First-principles data

rubidium tantalum chloride (Rb2TaCl6) (Fm-3m), (111) surface, t_film = 23.0 Å | PBEsol | N(E) within ~0.2 eV of EF 1.024 states/eV per atom
CrRh5 (P-62m), (10-10) surface, 8.0 Å film | HSE06 | N(E) within ~0.2 eV of EF 0.783 states/eV per atom
Cr8Ru5, (10-11) film, about 8 Å thick | r2SCAN | N(E) within ~0.2 eV of EF 1.095 states/eV per atom
intermetallic BaAg5Zn2 (Immm), (100) surface, t_film = 10.4 Å | PBEsol | N(E) within ~0.2 eV of EF 0.405 states/eV per atom